| compound | theory | remark | relative energy of substitutional H, referenced to the most stable H state there [eV] | energy penalty for interstitial occupancy by H relative to its most stable state there [eV] |
|---|---|---|---|---|
| intergranular diffusion of H along the Σ5 (310)[001] symmetrical tilt boundary in fcc Al | PBEsol | the same calculation in r2SCAN missed its lab check | 0.67 | 0.00 |
| H diffusion in the Cu bulk | r2SCAN | this method missed its lab check | 0.96 | 0.00 |
| H diffusion in the Rh bulk | rev-vdW-DF2 | the same calculation in r2SCAN missed its lab check | 1.44 | 0.00 |
| H diffusion along the Mo Σ13(431)[-111] symmetric tilt GB (bcc) | r2SCAN | this method missed its lab check | 1.47 | 0.00 |